DFT results

tetragonal BNa2Pt2 (space group P4/mbm) / r2SCAN meta-GGA / lowest plasma energy E_p over electric-field directions: 3.76 eV / flat-surface solar absorptance: 59 % / −Re(ε)/Im(ε) at a wavelength of 633 nm: 0.00 / reflectivity R(λ = 633 nm): 21 % / luminous transmittance in daylight (10 nm film): 59 % / reflectance difference between polarizations at 633 nm: 22 points
tetragonal Ba2H (space group P-4m2) / r2SCAN+rVV10 / heat of formation: -0.28 eV atom⁻¹
monoclinic In2S4Zn (space group P2_1/m) / G0W0@r2SCAN (with r2SCAN's spin-orbit coupling added) / calculated lowest direct G₀W₀ quasiparticle gap including SOC: 2.81 eV / calculated energy difference between the lowest direct and fundamental quasiparticle gaps (G₀W₀ including spin–orbit coupling): 0.00 eV
trigonal GaLaO6W (space group P312) / r2SCAN meta-GGA / magnetization M: 0.00 Bohr magnetons per atom
rhombohedral AlLiS2 (space group R-3m) / r2SCAN meta-GGA / calculated direct gap E_g^dir: 3.62 eV
Ca2ZnWN4 (space group P21/m) / r2SCAN meta-GGA / calculated direct gap E_g^dir: 2.25 eV
(NO2)H3F4 (space group P1) / rev-vdW-DF2 / magnetization M: 0.00 Bohr magnetons per atom
rhombohedral Ba3S4Sn (space group R3m) / r2SCAN meta-GGA / electronic contribution to the dielectric constant from r2SCAN: 5.37
tetragonal HO2SrV (space group P4/mmm) / r2SCAN meta-GGA / heat of formation: -2.28 eV atom⁻¹
cubic perovskite AgF3Zn / HSE06 hybrid DFT / calculated direct gap E_g^dir: 4.57 eV
orthorhombic BiLi3S3 (space group Pmn2_1) / r2SCAN+rVV10, averaged at 300 K / direction-averaged hole mass: 0.47 m₀
monoclinic Ca3Mg2P8 (space group C2/m) / r2SCAN+rVV10 / lowest zone-center optical phonon frequency: 116 cm⁻¹ / top of the phonon spectrum at Γ with the LO–TO correction applied: 505 cm⁻¹
pyroxene-type BiGaO3 / HSE06 hybrid DFT / calculated energy band gap: 3.11 eV
cubic IrPSr (space group P2_13) / r2SCAN meta-GGA / heat of formation: -1.13 eV atom⁻¹
trigonal Al3CuNi (space group P3m1) / PBEsol with the coupling to phonons / γ: 2.66 mJ/(mol K²)
half-Heusler IrSbTi (space group F-43m) / r2SCAN, of the electrons alone, at long wavelengths / RI: 4.030 / optical anisotropy Δn: 0.000
monoclinic Br5LiPb2 (space group C2/c) / r2SCAN meta-GGA / electronic contribution to the dielectric constant from r2SCAN: 5.21
monoclinic Ca2O7V2 (space group C2/m) / r2SCAN, of the electrons alone, at long wavelengths / RI: 1.867 / optical anisotropy Δn: 0.087
rhombohedral As7NbO13 (space group R3m) / r2SCAN+D4 / crystal density: 4.10 g cm⁻³
tetragonal ClCsI (space group I4/mmm) / r2SCAN+rVV10 / volume: 43.8 Å³/atom
CuBe3 (space group I4/mmm) / isotropic Eliashberg theory in PBEsol / superconducting transition temperature from isotropic Eliashberg theory: 0.3 K
hexagonal GeNi2SiSr8 (space group P-6m2) / r2SCAN meta-GGA / heat of formation: -0.26 eV atom⁻¹
orthorhombic AlHSe2 (space group Pma2) / r2SCAN+D4 / volume: 22.0 Å³/atom
triclinic FeGeO3 (space group P-1) / r2SCAN meta-GGA / calculated energy band gap: 0.70 eV